First-principles data

1. Cu5Ge (C2/m), neutral Cu-on-Ge antisite, 36-atom cell: BEEF-vdW mean density of states in a window of roughly ±0.4 eV centred on EF 0.304 states/eV per atom
2. AlRu₆Ti₅ (Immm, orthorhombic), neutral interstitial carbon (Cᵢ), calculated in a cell of 24 atoms: HSE06 (remark: doubtful: the average over energy may be far from the value at the Fermi level itself, and can even change the other way) mean density of states in a window of roughly ±0.4 eV centred on EF 0.217 states/eV per atom
3. AlCuNiZr (F-43m, cubic): PBEsol mean density of states in a window of roughly ±0.4 eV centred on EF 0.470 states/eV per atom
4. SrCo2Ga2 (I4/mmm), neutral Ga vacancy, 25-atom cell: r2SCAN mean density of states in a window of roughly ±0.4 eV centred on EF 0.631 states/eV per atom, spin polarisation of the electronic states near the Fermi level -25.61 %, total spin magnetic moment of the cell 12.61 Bohr magnetons, maximum local spin moment 1.706 Bohr magnetons
5. Ba4AgZn (P4/mmm), Al substituting for Zn, 1 in 4: r2SCAN+SOC (remark: doubtful: the average over energy may be far from the value at the Fermi level itself, and can even change the other way) mean density of states in a window of roughly ±0.4 eV centred on EF 0.980 states/eV per atom
6. Zr₃O (P6₃22, hexagonal), chromium-on-zirconium substitution (Cr(Zr)), sublattice concentration 1/18: r2SCAN mean density of states in a window of roughly ±0.4 eV centred on EF 0.633 states/eV per atom, spin polarisation of the electronic states near the Fermi level 5.05 %, total spin magnetic moment of the cell 2.793 Bohr magnetons, maximum local spin moment 3.432 Bohr magnetons
7. MgBa₃O (Pm-3m, cubic): r2SCAN+D3(BJ) mean density of states in a window of roughly ±0.4 eV centred on EF 0.869 states/eV per atom
8. Nb₂TiSb (P4₂/mmc, tetragonal), lead-on-antimony substitution (Pb(Sb)), sublattice concentration 1/8: HISS mean density of states in a window of roughly ±0.4 eV centred on EF 0.756 states/eV per atom
9. AlFe₆Ge (P4/mmm, tetragonal), arsenic-on-germanium substitution (As(Ge)), sublattice concentration 1/4: PBEsol mean density of states in a window of roughly ±0.4 eV centred on EF 0.770 states/eV per atom, spin polarisation of the electronic states near the Fermi level -45.72 %, total spin magnetic moment of the cell 52.35 Bohr magnetons, maximum local spin moment 2.297 Bohr magnetons
10. Cu₂Ca₂PAs (P-6m2, hexagonal): r2SCAN mean density of states in a window of roughly ±0.4 eV centred on EF 0.175 states/eV per atom
11. Pb₂Ag₅O₆ (P-31m, trigonal): optB88-vdW mean density of states in a window of roughly ±0.4 eV centred on EF 0.109 states/eV per atom
12. Al₈Au₂Cu₂Ca (C2/m, monoclinic): HLE17 mean density of states in a window of roughly ±0.4 eV centred on EF 0.255 states/eV per atom
13. CdSn6ZnO8 (Pm), neutral Sn vacancy (site 2 of 6), 32-atom cell: r2SCAN+D3(BJ) mean density of states in a window of roughly ±0.4 eV centred on EF 0.093 states/eV per atom
14. Al₄Pd₃Ir (R3, rhombohedral), indium-on-aluminum substitution (In(Al)) (next to 6 Al, 2 Ir and 5 Pd), sublattice concentration 1/16: HSE06 mean density of states in a window of roughly ±0.4 eV centred on EF 0.316 states/eV per atom
15. Mg4IrRhSn2 (P-6m2), neutral Sn vacancy (next to 3 Rh), 32-atom cell: BEEF-vdW mean density of states in a window of roughly ±0.4 eV centred on EF 0.439 states/eV per atom
16. InTeS (Cmcm), Bi substituting for Te, 1 in 12: BEEF-vdW mean density of states in a window of roughly ±0.4 eV centred on EF 0.209 states/eV per atom
17. In₈CuAg₃ (P422, tetragonal): N12 mean density of states in a window of roughly ±0.4 eV centred on EF 0.385 states/eV per atom
18. AlZr₃C₂ MAX phase (P6₃/mmc, hexagonal), manganese-on-zirconium substitution (Mn(Zr)) (6-fold site), sublattice concentration 1/18: PBEsol mean density of states in a window of roughly ±0.4 eV centred on EF 0.346 states/eV per atom
19. Pd₃Mg₂Sb (P-3m1, trigonal), neutral antisite magnesium on the antimony sublattice (Mg(Sb)), calculated in a cell of 36 atoms: LDA (VWN) mean density of states in a window of roughly ±0.4 eV centred on EF 0.367 states/eV per atom
20. PdSe (R3m, rhombohedral): r2SCAN mean density of states in a window of roughly ±0.4 eV centred on EF 0.466 states/eV per atom
21. BiCr₄Se₈ (R-3m, rhombohedral), aluminum-on-chromium substitution (Al(Cr)) (site 1 of 2), sublattice concentration 1/8: LDA mean density of states in a window of roughly ±0.4 eV centred on EF 0.510 states/eV per atom, spin polarisation of the electronic states near the Fermi level 75.79 %, total spin magnetic moment of the cell 19.15 Bohr magnetons, maximum local spin moment 2.933 Bohr magnetons
22. TiMnTe4 (P-3m1), Nb substituting for Ti, 1 in 4: r2SCAN mean density of states in a window of roughly ±0.4 eV centred on EF 0.499 states/eV per atom, spin polarisation of the electronic states near the Fermi level 36.05 %, maximum local spin moment 3.631 Bohr magnetons
23. In₂Ti₄C (I4₁/amd, tetragonal), molybdenum-on-titanium substitution (Mo(Ti)) (13-fold site), sublattice concentration 1/16: HSE06 mean density of states in a window of roughly ±0.4 eV centred on EF 0.477 states/eV per atom
24. Ga4AlAsSb4 (Cm): WC mean density of states in a window of roughly ±0.4 eV centred on EF 0.051 states/eV per atom